Relaxed structures from a DFT study of interstitial C near the interface of nitrided SiO2 on the polar faces of 4H-SiC

They can include metastable forms and reference structures, such as a clean host or a free molecule. Learned potentials proposed many of the starting structures, and made any amorphous part.

A periodic cell (C167H6N26O124Si244, charge +2), relaxed in HSE06:
567
Lattice="10.6704 11.089 0 -11.524 11.089 0 -0.4669 -0.38 26.8402" pbc="T T T"
C -3.532 11.79 0.556
C 7.562 11.788 0.561
C 3.288 7.291 0.704
C 0.204 7.945 0.696
C -9.494 13.149 0.733
C 1.603 13.15 0.735
C 2.861 18.381 0.706
C -0.221 19.036 0.692
C -0.968 2.937 0.821
C -4.76 6.518 0.767
C -1.394 14.03 0.818
C -5.187 17.608 0.764
C 1.214 5.058 0.885
N -2.724 8.786 0.911
N 8.373 8.788 0.912
N -5.692 9.567 0.893
N 5.405 9.567 0.894
N -0.553 10.97 0.921
N 10.544 10.97 0.922
N -6.518 12.466 0.947
N 4.58 12.466 0.95
C 0.788 16.149 0.885
N -1.85 5.823 1.034
N -8.648 10.25 0.966
N 2.45 10.249 0.966
N -4.43 14.698 0.992
N 6.668 14.697 0.996
N -7.331 15.373 0.998
N 3.767 15.373 1
N -2.277 16.915 1.03
Si -6.071 7.856 1.301
Si 5.025 7.855 1.3
Si 1.991 8.549 1.344
Si -1.052 9.287 1.31
Si -3.994 10.008 1.268
Si 7.103 10.008 1.272
Si -1.794 12.224 1.321
Si 9.302 12.223 1.326
Si 1.564 19.64 1.345
Si -1.478 20.377 1.31
Si 0.765 3.331 1.442
Si -2.322 4.135 1.45
Si 2.945 5.517 1.441
Si -3.052 7.077 1.419
Si -6.959 10.759 1.381
Si 4.139 10.758 1.381
Si -9.948 11.413 1.376
Si 1.15 11.413 1.374
Si -4.843 12.992 1.361
Si 6.256 12.991 1.366
Si -7.765 13.678 1.38
Si 3.333 13.678 1.381
Si 0.338 14.423 1.44
Si -2.75 15.227 1.444
Si -5.683 15.868 1.45
Si 2.519 16.608 1.441
Si -3.479 18.167 1.418
Si -0.161 6.248 1.483
Si 5.416 15.868 1.452
Si -0.588 17.341 1.479
C -6.106 7.775 3.215
C 4.99 7.775 3.215
C 1.99 8.497 3.243
C -0.974 9.238 3.223
C -3.971 10.03 3.198
C 7.126 10.031 3.202
C -1.843 12.224 3.226
C 9.255 12.223 3.231
C 1.563 19.587 3.243
C -1.401 20.329 3.224
C 0.744 3.334 3.309
C -2.268 4.088 3.317
C 2.88 5.565 3.31
C -0.122 6.287 3.334
C -3.122 7.058 3.294
C -6.958 10.734 3.267
C 4.14 10.734 3.268
C -9.948 11.469 3.266
C 1.15 11.468 3.265
C -4.816 12.946 3.253
C 6.283 12.946 3.257
C -7.813 13.681 3.275
C 3.286 13.681 3.276
C 0.317 14.425 3.307
C -2.697 15.18 3.311
C -5.671 15.92 3.316
C 5.428 15.919 3.318
C 2.454 16.656 3.309
C -0.549 17.38 3.331
C -3.549 18.149 3.293
Si -2.263 10.487 3.847
Si 0.297 1.605 3.894
Si 2.451 3.83 3.921
Si -0.552 4.56 3.931
Si -3.543 5.33 3.931
Si 4.58 6.066 3.914
Si 1.588 6.786 3.915
Si -1.412 7.536 3.909
Si -4.402 8.3 3.867
Si 6.695 8.301 3.869
Si -7.391 9.007 3.871
Si 3.707 9.006 3.871
Si 0.719 9.738 3.876
Si 8.835 10.488 3.854
Si -5.25 11.231 3.884
Si 5.848 11.231 3.887
Si -8.24 11.96 3.9
Si 2.858 11.96 3.897
Si -0.13 12.695 3.886
Si -3.122 13.445 3.889
Si 7.978 13.442 3.899
Si -6.1 14.18 3.903
Si 5.001 14.18 3.903
Si 2.026 14.921 3.917
Si -0.982 15.654 3.923
Si -3.971 16.421 3.927
Si 4.155 17.154 3.913
Si 1.161 17.878 3.914
Si -1.838 18.63 3.911
Si 0.292 20.829 3.88
C 0.296 1.608 5.787
C 2.444 3.837 5.806
C -0.553 4.569 5.812
C -3.544 5.326 5.814
C 4.575 6.068 5.803
C 1.583 6.791 5.807
C -1.415 7.533 5.795
C -4.406 8.284 5.778
C 6.689 8.286 5.78
C -7.39 9.005 5.78
C 3.706 9.006 5.783
C 0.722 9.736 5.778
C -2.266 10.48 5.755
C 8.831 10.481 5.763
C -5.251 11.228 5.788
C 5.846 11.23 5.791
C -8.237 11.964 5.795
C 2.86 11.964 5.795
C -0.132 12.699 5.781
C -3.12 13.446 5.782
C 7.981 13.441 5.794
C -6.096 14.186 5.794
C 5.007 14.185 5.793
C 2.018 14.926 5.802
C -0.983 15.664 5.802
C -3.973 16.418 5.809
C 4.151 17.154 5.803
C 1.157 17.881 5.806
C -1.842 18.63 5.798
C 0.296 20.826 5.779
Si 0.733 3.335 6.408
Si -2.268 4.085 6.407
Si 2.873 5.564 6.415
Si -0.133 6.303 6.408
Si -3.124 7.05 6.417
Si -6.107 7.786 6.417
Si 4.99 7.787 6.42
Si 2.003 8.511 6.414
Si -0.988 9.251 6.392
Si -3.974 9.999 6.402
Si 7.125 10 6.407
Si -6.96 10.73 6.409
Si 4.141 10.731 6.406
Si -9.945 11.46 6.396
Si 1.15 11.46 6.383
Si -1.847 12.204 6.371
Si 9.259 12.199 6.393
Si -4.824 12.951 6.409
Si 6.278 12.95 6.417
Si -7.8 13.691 6.408
Si 3.306 13.694 6.395
Si 0.3 14.433 6.387
Si -2.698 15.178 6.396
Si -5.677 15.916 6.418
Si 5.422 15.915 6.421
Si 2.447 16.655 6.412
Si -0.56 17.398 6.402
Si -3.551 18.143 6.415
Si 1.578 19.604 6.419
Si -1.411 20.35 6.408
C -1.413 1.106 8.275
C 0.733 3.339 8.293
C -2.275 4.09 8.283
C -5.253 4.822 8.318
C 2.874 5.566 8.299
C -0.138 6.31 8.291
C -3.121 7.045 8.317
C -6.108 7.779 8.313
C 4.986 7.784 8.319
C -9.093 8.513 8.32
C 2 8.509 8.321
C -0.989 9.247 8.287
C -3.974 9.994 8.303
C 7.12 9.998 8.308
C -6.96 10.728 8.31
C 4.14 10.731 8.313
C -9.942 11.455 8.277
C 1.148 11.46 8.284
C -1.854 12.203 8.252
C -4.826 12.956 8.303
C 6.274 12.953 8.315
C -7.795 13.696 8.289
C 3.315 13.699 8.277
C 0.296 14.442 8.272
C -2.704 15.183 8.275
C -5.682 15.916 8.311
C 2.449 16.653 8.297
C -0.566 17.405 8.283
C -3.55 18.139 8.312
C -1.41 20.353 8.304
Si 1.61 13.208 8.816
Si -1.441 13.933 8.841
Si -1.008 2.839 8.86
Si -3.969 3.594 8.935
Si 1.16 5.096 8.886
Si -1.834 5.804 8.93
Si -4.829 6.548 8.941
Si 6.267 6.55 8.941
Si 0.285 8.019 8.942
Si -2.693 8.769 8.934
Si 8.409 8.777 8.934
Si -5.682 9.496 8.941
Si -8.67 10.238 8.946
Si 2.441 10.224 8.915
Si -11.642 10.987 8.926
Si -0.588 10.972 8.86
Si -3.554 11.72 8.918
Si 7.557 11.72 8.932
Si -6.535 12.457 8.929
Si 4.569 12.458 8.937
Si -9.492 13.168 8.879
Si -4.402 14.686 8.924
Si -7.384 15.417 8.942
Si 3.716 15.419 8.945
Si 0.732 16.199 8.874
Si -2.263 16.901 8.919
Si -0.138 19.119 8.938
Si -7.812 7.283 8.95
Si 3.285 7.279 8.957
Si 5.418 9.498 8.951
C -1.015 2.837 10.709
C 1.163 5.11 10.75
C -9.48 13.156 10.741
C 1.621 13.219 10.677
C -1.446 13.93 10.702
C 0.732 16.21 10.744
C -3.963 3.597 10.834
C -1.828 5.8 10.836
C -4.826 6.544 10.841
C -2.684 8.778 10.842
C 8.41 8.785 10.83
C -5.684 9.483 10.846
C -11.633 10.995 10.831
C -0.601 10.977 10.761
C -3.551 11.725 10.823
C 7.557 11.725 10.834
C -6.538 12.456 10.825
C -4.393 14.69 10.822
C -2.257 16.898 10.825
C -5.256 17.64 10.841
C -0.148 19.115 10.848
C -7.819 7.269 10.862
C 3.271 7.28 10.874
C 0.274 8.017 10.865
C 5.401 9.494 10.867
C -8.674 10.23 10.859
C 2.417 10.234 10.858
C 4.559 12.457 10.852
C -7.381 15.421 10.854
C 3.713 15.411 10.869
Si 0.73 3.333 11.133
Si 1.112 11.521 11.114
Si 0.288 14.45 11.111
Si -1.386 1.146 11.424
Si -2.231 4.061 11.433
Si -3.111 7.041 11.435
Si -1.844 12.241 11.393
Si -4.84 12.968 11.425
Si 6.278 12.965 11.447
Si -2.673 15.166 11.413
Si -3.54 18.145 11.427
Si -5.234 4.823 11.475
Si 2.841 5.538 11.487
Si -0.125 6.266 11.488
Si -6.114 7.752 11.49
Si 4.981 7.755 11.499
Si -9.113 8.5 11.476
Si 1.97 8.489 11.491
Si -0.983 9.267 11.47
Si -3.984 9.999 11.45
Si 7.121 10.005 11.455
Si -6.96 10.728 11.453
Si 4.137 10.739 11.485
Si -9.934 11.484 11.492
Si -7.825 13.69 11.452
Si 3.28 13.686 11.469
Si -5.666 15.916 11.472
Si 2.414 16.635 11.484
Si -0.555 17.386 11.464
Si -1.406 20.376 11.46
C 0.735 3.324 12.857
C 0.307 14.452 12.851
C 0.953 11.728 12.965
C -1.362 1.169 13.319
C -3.105 7.051 13.304
C -3.985 10.009 13.341
C 7.128 10.007 13.347
C -6.958 10.711 13.344
C -1.825 12.256 13.318
C -4.856 12.975 13.296
C 6.265 12.973 13.325
C -2.627 15.147 13.338
C -3.525 18.153 13.292
C -2.193 4.046 13.352
C -5.196 4.834 13.387
C 2.832 5.484 13.425
C -0.13 6.239 13.449
C -6.131 7.719 13.414
C 4.971 7.717 13.425
C -9.126 8.487 13.361
C 1.978 8.451 13.399
C -0.975 9.307 13.42
C 4.153 10.698 13.413
C -7.837 13.696 13.36
C 3.248 13.684 13.423
C -5.618 15.919 13.388
C 2.391 16.59 13.43
C -0.554 17.371 13.425
C -1.401 20.403 13.366
C -9.928 11.503 13.479
Si 0.365 1.831 13.877
Si -2.666 2.354 13.929
Si 2.212 3.717 13.876
Si -0.373 4.362 13.894
Si -3.437 5.319 13.921
Si -7.414 8.986 13.923
Si 8.833 10.553 13.93
Si -5.275 11.252 13.944
Si -0.286 13.123 13.929
Si -3.166 13.466 13.91
Si 1.778 14.845 13.896
Si -0.832 15.557 13.865
Si -3.868 16.434 13.916
Si -1.439 7.542 13.979
Si -4.405 8.26 13.972
Si 6.707 8.263 13.973
Si 3.694 8.949 13.979
Si -2.31 10.544 13.97
Si 5.888 11.25 13.98
Si -8.188 11.975 13.997
Si -6.116 14.22 13.987
Si 5.034 14.234 14.017
Si -1.854 18.693 13.951
Si -6.546 5.963 14.058
Si 4.557 5.951 14.059
Si 1.566 6.658 14.113
Si -10.374 9.746 14.059
C 1.339 11.342 14.099
Si 1.144 17.841 14.083
Si 0.682 9.473 14.236
Si 3.133 12.014 14.206
C 0.741 3.282 15.171
C 0.272 14.444 15.19
O -3.167 5.419 15.537
H -4.383 8.263 15.451
H 6.718 8.259 15.453
O -7.614 8.949 15.542
O -3.127 13.287 15.541
O -3.545 16.546 15.52
O -2.63 2.185 15.567
O 3.461 8.88 15.594
O 8.64 10.728 15.571
O -2.543 10.758 15.592
O -7.883 12.06 15.617
O 4.554 5.674 15.695
N -1.601 7.713 15.694
N -5.223 11.514 15.681
N 5.984 11.51 15.717
N -6.153 14.196 15.744
O 4.116 16.75 15.693
N -2.018 18.881 15.659
O 3.392 12.1 15.794
N 5.055 14.23 15.773
N 0.31 20.523 15.801
N 1.631 6.683 15.895
N 0.73 9.257 15.929
N 1.209 17.895 15.853
Si 7.612 11.835 16.211
Si -3.612 11.863 16.194
H 0.727 3.242 16.259
Si -8.967 8.452 16.285
Si -6.476 12.562 16.291
H 0.223 14.397 16.274
Si -2.119 6.245 16.445
Si 2.16 8.29 16.368
Si 4.834 12.614 16.39
Si -2.524 17.422 16.422
O -0.753 5.357 16.694
Si -6.505 15.584 16.739
O -1.146 16.547 16.666
Si -1.046 19.884 16.692
Si -0.651 8.65 16.793
Si 4.606 15.603 16.754
Si 0.596 6.138 17.217
Si 0.191 17.365 17.178
O -4.989 5.206 17.745
O -5.381 16.261 17.697
O -3.288 17.857 17.741
O -0.398 18.785 17.707
O -2.851 6.715 17.77
O 0.003 7.551 17.784
O -8.513 8.441 17.808
O 7.575 11.943 17.787
O -3.609 11.998 17.765
O -7.593 15.023 17.839
O 3.507 14.992 17.819
O -1.735 20.795 17.831
O 2.629 8.258 17.877
O -1.332 9.613 17.88
O -6.627 12.612 17.901
O 4.691 12.689 17.995
Si -4.63 17.429 18.522
O 1.147 5.554 18.642
Si -4.208 6.36 18.561
O 0.731 16.757 18.599
O -5.09 7.707 18.693
O 5.976 7.662 18.69
O 0.273 0.663 18.845
O -0.08 11.68 18.774
Si -7.531 13.678 18.76
Si 3.635 13.676 18.778
O 2.197 12.957 18.888
O -9.015 13.082 18.953
Si -1.059 10.462 19.231
Si -1.499 21.557 19.236
Si -8.619 8.869 19.348
O 2.088 10.319 19.335
O 6.04 10.321 19.292
O -5.032 10.361 19.31
Si 7.217 11.446 19.282
Si -3.881 11.505 19.274
Si 2.497 8.761 19.397
O -9.024 10.431 19.365
Si 1.359 11.752 19.524
Si -9.803 11.837 19.574
Si 5.564 8.822 19.745
Si -5.538 8.867 19.736
O 8.578 10.792 19.804
O -2.482 10.907 19.764
O -4.062 16.889 19.922
O -3.658 5.817 19.967
O 3.977 8.733 20.02
O -7.13 8.799 19.954
Si 0.268 17.473 20.031
O -0.954 6.174 20.142
Si 0.681 6.305 20.057
O 1.442 7.761 20.117
O -4.107 12.843 20.135
O 6.995 12.787 20.146
O -1.367 17.303 20.122
O 1.024 18.928 20.074
O -6.91 13.877 20.225
O 4.164 13.935 20.265
O -0.368 9.817 20.578
O -0.778 20.906 20.569
O -2.177 3.859 20.842
Si -2.292 5.485 20.775
Si -2.705 16.611 20.759
O -2.59 14.985 20.878
O -4.867 8.482 21.141
O 6.271 8.457 21.138
O 1.055 11.926 21.115
O -10.093 11.963 21.173
Si -3.174 2.68 21.345
Si -3.613 13.813 21.348
O 1.184 5.599 21.425
O 0.778 16.762 21.396
Si -6.403 13.708 21.749
Si -10.87 10.686 21.838
Si 0.233 10.702 21.827
Si 4.703 13.709 21.772
O -4.989 14.489 21.889
O 6.133 14.456 21.902
O -2.518 6.071 22.25
O -3.429 10.406 22.151
O 7.617 10.42 22.184
O -6.077 12.175 22.175
O 5 12.163 22.165
O -2.953 17.235 22.216
O -2.439 1.826 22.508
Si -4.449 9.214 22.502
Si 6.623 9.204 22.51
O -2.902 12.934 22.506
O -0.967 11.222 22.748
O -0.556 0.052 22.777
O -9.817 9.925 22.803
O 1.264 9.935 22.81
O -7.545 14.214 22.755
O 3.584 14.213 22.798
Si 1.288 5.757 23.027
Si -2.531 11.437 22.999
Si 8.562 11.414 23.02
Si 0.876 16.87 23.003
O 5.317 9.806 23.233
O -5.724 9.831 23.265
O -3.729 8.142 23.422
Si -3.362 6.589 23.505
O 2.331 6.909 23.459
O 7.336 8.156 23.462
Si -6.219 11.332 23.549
Si 4.863 11.318 23.54
O 1.418 15.457 23.532
Si -3.787 17.696 23.499
O 1.922 18.007 23.463
O 1.836 4.36 23.586
O -4.704 5.705 23.691
O -5.113 16.79 23.687
O -0.512 17.202 23.749
O -0.099 6.107 23.763
O -7.776 11.294 23.888
O 3.309 11.302 23.897
Si 3.196 3.655 24.055
Si 2.763 14.762 24.06
Si -9.05 10.362 24.168
Si 2.041 10.362 24.174
O -2.885 11.114 24.562
O 8.219 11.101 24.587
O -6.51 7.329 24.702
O 4.58 7.309 24.679
O 4.215 4.671 24.79
Si -5.806 5.874 24.847
Si 5.299 5.863 24.836
O -2.462 6.531 24.825
Si -8.106 7.527 24.804
Si 2.986 7.517 24.795
O 5.734 11.936 24.778
O -5.368 11.965 24.794
O 3.762 15.789 24.805
O -2.873 17.623 24.808
O 2.555 9.048 24.933
O -8.54 9.056 24.942
Si -0.976 6.045 25.119
O -10.004 11.23 25.132
O 1.092 11.23 25.143
O -8.857 13.617 25.087
O 2.22 13.639 25.09
Si -1.388 17.14 25.106
O -0.041 2.171 25.234
O -0.472 13.257 25.233
O -2.818 2.358 25.37
O -3.24 13.457 25.368
O -1.123 4.468 25.497
Si 7.187 11.946 25.523
Si -3.906 11.956 25.517
O -1.536 15.564 25.49
Si 1.435 1.657 25.694
Si 1.004 12.749 25.697
Si -1.358 2.908 25.842
Si -1.781 14.006 25.841
O 2.544 6.712 26.141
O -0.297 7.136 26.147
O 2.114 17.805 26.144
O -0.719 18.231 26.141
O -4.985 5.879 26.23
O -5.413 16.975 26.225
H 0.786 4.682 26.636
H 0.362 15.774 26.636
